Calculated properties

1. rutile tin(IV) oxide (P4_2/mnm), N_O–F_O center, charge +1, spin 1/2, about C2v symmetry, nucleus: Sn with 4 O at 2.01 to 2.05 Å, 1 N at 2.09 Å and 1 F at 2.24 Å, 2.09 Å from the atom with the most spin, mean of 2 alike: DFT-HSE06 (remark: the isotropic part lacks core polarization) smallest-magnitude principal value of the ¹¹⁹Sn hyperfine tensor 419 MHz, A(¹¹⁹Sn) principal value (middle in magnitude) 420 MHz, tin-119 hyperfine tensor eigenvalue with the largest absolute value 450 MHz